Calculated properties

1. Sn$_2$GeN$_4$ [Imma, #74]: LDA (remark: doubtful: it includes the strain energy of another functional's geometry) energy of mixing ΔE$_{mix}$ (reference states: Ge$_3$N$_4$ and Sn$_3$N$_4$, both in space group Fd$\bar{3}$m) 48.85 meV/atom
2. ordered Sn$_{2.5}$Ge$_{0.5}$N$_4$ [R$\bar{3}$m, #166]: HSE (remark: doubtful: it includes the strain energy of another functional's geometry) energy of mixing ΔE$_{mix}$ (reference states: Ge$_3$N$_4$ and Sn$_3$N$_4$, both in space group Fd$\bar{3}$m) 39.21 meV/atom
3. SnGe2N4 [Fd-3m]: HSE (remark: doubtful: it includes the strain energy of another functional's geometry) energy of mixing ΔE$_{mix}$ (reference states: Ge$_3$N$_4$ and Sn$_3$N$_4$, both in space group Fd$\bar{3}$m) 35.24 meV/atom